First-principles data

PET-MAD-S 1.6 (machine-learned potential) predicts that Ag3 Cu2 Ga1 Ni2 (space group Pmmm) (at 3 GPa) has a volume of 13.4 A^3/atom.
GGA-PBE predicts that Hf3Zr4Sn (space group Pmm2) (+4.5% uniaxial strain along [001]) has a distance from Hf to its farthest first-shell neighbor of 3.342 angstrom and a mean transverse normal strain of -1.345 %.
LDA predicts that La3Mn3Al2C2 (space group P-4m2) (at 4 GPa) has an electronic density of states near the Fermi level (within about 0.2 eV) of 0.847 states/eV per atom, a spin polarization near E$_F$ of 5.47 % and a maximum site-projected spin moment of 2.870 μ_B.
LDA predicts that Mo1 Ta2 Zn1 (space group Fm-3m) has a softest optical mode frequency at q = 0 (negative if unstable) of 118.6 cm-1.
r²SCAN predicts that Mo1 N2 Ti1 (space group P3m1) has an electronic density of states near the Fermi level (within about 0.4 eV) of 0.436 states/eV per atom, a spin polarization near E$_F$ of 4.62 % and a maximum site-projected spin moment of 0.416 μ_B.
optB88-vdW gives Co1 H2 O2 (space group P-3m1) (+1.6% biaxial (0001) strain at constant perpendicular cell length) a net magnetic moment μ of 0.60 μB per atom.
GGA-PBE predicts that Mg1 O4 Sn1 Zn2 (space group P-42m) (at 8 GPa) (remark: doubtful) has a direction-averaged hole mass m$_h$ (harmonic mean) of 1.683 mₑ.
PBE+U predicts that Cr1 Ge3 Li1 O8 (space group Pc) has a volume of 13.5 A^3/atom.
r²SCAN gives Ir1 O5 W1 (space group Amm2) ((001) biaxial strain, ε = -1.6%) a volume of 12.8 A^3/atom.
r2SCAN+rVV10 gives S2 Se2 Ta1 W1 (space group P3m1) ((0001) biaxial strain, ε = +0.75%) a volume of 20.4 A^3/atom.
GGA-PBEsol gives TiTa3Co8 (space group P-4m2) (-3% biaxial strain in the (001) plane, other dimensions held) a net magnetic moment μ of 0.00 μB per atom.
rev-vdW-DF2 predicts that N2 Ni1 Pb2 (space group I4/mmm) (at 4 GPa) has a volume of 16.3 A^3/atom.
GGA-PBE predicts that Fe1 Ni2 Pt1 (space group Pmm2) has a net magnetic moment μ of 1.20 μB per atom.
GGA-PBE predicts that Mg3Au (space group P63/mmc) (+1.6% biaxial strain in the (0001) plane, other dimensions held) has an electronic density of states near the Fermi level (within about 0.2 eV) of 0.321 states/eV per atom, a total energy per atom referenced to zero strain of 4.828 meV/atom and a mean in-plane stress σ$_∥$ (positive = tensile) of 2.258 GPa.
GGA-PBEsol gives C1 Cr1 N2 Nb2 (space group Imm2) an a-axis length of 3.056 angstrom, a b lattice parameter of 4.314 angstrom, a c of 9.122 angstrom, a density of 7.671 g/cc and a ⟨d$_{NN}$⟩ of 2.104 angstrom.
Stillinger-Weber (force field) predicts that Cd2 S7 Se1 Zn6 (space group Cm) ((010) biaxial strain, ε = -0.75%) has a total energy per atom referenced to zero strain of 1.026 meV/atom and a mean in-plane stress σ$_∥$ (positive = tensile) of -1.031 GPa.